{"formula": "InP", "sg": "F-43m", "case": "Ga_P substitutional defect at a 90° Shockley partial with In core, Burgers vector 1/6⟨112⟩, line along ⟨110⟩, glide plane (111), core structure: glide set, with the double-period reconstruction, one defect per 16.7 Å of line", "xc": "r2SCAN", "remark": "this method missed its lab check in Si; includes the potential of a charged line, which depends on the cell", "binding energy to the dislocation (positive if they attract, Fermi level 64% of the way up the gap, charge +2 at the core and -1 in the bulk) [eV]": 1.52, "binding energy to the dislocation (positive if they attract, charge +1) [eV]": 2.10}
{"formula": "W", "sg": "Im-3m", "case": "Ni replacing W at a ⟨100⟩ dislocation of edge character, Burgers vector b = ⟨100⟩, ξ = ⟨011⟩, glide on (011), linear defect density of 1 per 8.9 Å", "xc": "PBEsol", "remark": "the same calculation in r2SCAN missed its lab check", "binding energy to the dislocation (positive if they attract) [eV]": 2.54}
{"formula": "SiC", "sg": "P63mc", "case": "Sn on Si's site at the C core of the Frank partial of vacancy type, 4H polytype, Burgers vector 1/4[0001], line along ⟨11-20⟩, fault plane (0001), lowest core structure found, one defect per 12.3 Å of line", "xc": "HSE06 on r2SCAN geometries", "remark": "the same calculation in r2SCAN missed its lab check in Si", "binding energy to the dislocation (positive if they attract, charge 0) [eV]": 1.41}
{"formula": "AsGa", "sg": "F-43m", "case": "Ni replacing Ga at the As-core Frank partial of vacancy type, 1/3⟨111⟩ partial dislocation, line along ⟨110⟩, fault in the (111) plane, core configuration of lowest energy found, periodic images of the defect 16.0 Å apart along the line", "xc": "dielectric-dependent r2SCAN hybrid on r2SCAN geometries", "remark": "the same calculation in r2SCAN missed its lab check in Si; includes the potential of a charged line, which depends on the cell", "binding energy to the dislocation (positive if they attract, charge -1) [eV]": 0.46}
{"formula": "Si", "sg": "Fd-3m", "case": "Cr_Si at the 30° Shockley partial, Burgers vector 1/6⟨112⟩, line along ⟨110⟩, glide plane (111), core structure: glide set, with its core atoms paired along the line, one defect per 15.4 Å of line", "xc": "HSE06 on r2SCAN geometries", "remark": "the same calculation in r2SCAN missed its lab check", "binding energy to the dislocation (positive if they attract, Fermi level at mid-gap, charge -1 at the core and 0 in the bulk) [eV]": 0.62, "binding energy to the dislocation (positive if they attract, charge 0) [eV]": 0.54, "binding energy to the dislocation (positive if they attract, charge -1) [eV]": 0.93}
{"formula": "AlN", "sg": "P6_3mc", "case": "N-site As at an a+c mixed threading dislocation (TMD), b = (1/3)⟨11-23⟩, u = [0001], gliding on (1-100), lowest-energy core of those found, linear defect density 1/(10.0 Å)", "xc": "HSE06 on r2SCAN geometries", "remark": "the same calculation in r2SCAN missed its lab check in Si; the core shifts or is rebuilt, so it depends on the defects' spacing; may not be converged with the cell's size", "binding energy to the dislocation (positive if they attract, Fermi level 1.35 eV above the valence band) [eV]": 6.05, "binding energy to the dislocation (positive if they attract, Fermi level 4.15 eV above the valence band) [eV]": 5.32}
{"formula": "Ge", "sg": "Fd-3m", "case": "As_Ge at the perfect screw dislocation, Burgers vector 1/2⟨110⟩, line along ⟨110⟩, core structure: glide set, reconstructed with a double period, one defect per 16.1 Å of line", "xc": "HSE06 on r2SCAN geometries", "remark": "the same calculation in r2SCAN missed its lab check in Si; the clean core has a lower form, which was corrected for; an electronic state is unsure", "binding energy to the dislocation (positive if they attract, Fermi level 0.17 eV above the valence band) [eV]": 0.14, "binding energy to the dislocation (positive if they attract, Fermi level 0.42 eV above the valence band) [eV]": 0.23}
{"formula": "GaSb", "sg": "F-43m", "case": "interstitial Be at the Sb core of the 30° Shockley partial, Burgers vector 1/6⟨112⟩, line along ⟨110⟩, glide plane (111), core structure: glide set, with its core atoms paired along the line, one defect per 17.3 Å of line", "xc": "r2SCAN", "remark": "this method missed its lab check in Si", "binding energy to the dislocation (positive if they attract, Fermi level 0.09 eV above the valence band) [eV]": 0.84, "binding energy to the dislocation (positive if they attract, Fermi level 0.36 eV above the valence band) [eV]": 0.84}
{"formula": "GaN", "sg": "P63mc", "case": "In on Ga's site at the threading edge (a-type) dislocation, Burgers vector 1/3⟨11-20⟩, line along [0001], glide plane (1-100), core structure: 8 ring, one defect per 10.4 Å of line", "xc": "r2SCAN", "remark": "this method missed its lab check in Si; the clean core has a lower form, which was corrected for", "binding energy to the dislocation (positive if they attract, charge 0) [eV]": 1.37}
{"formula": "AlAs", "sg": "F-43m", "case": "Mg_Al substitutional defect at a 30° Shockley partial with As core, Burgers vector 1/6⟨112⟩, line along ⟨110⟩, glide plane (111), core structure: glide set, with its core atoms paired along the line, one defect per 16.1 Å of line", "xc": "r2SCAN", "remark": "this method missed its lab check in Si; includes the potential of a charged line, which depends on the cell", "binding energy to the dislocation (positive if they attract, charge -1) [eV]": 0.56}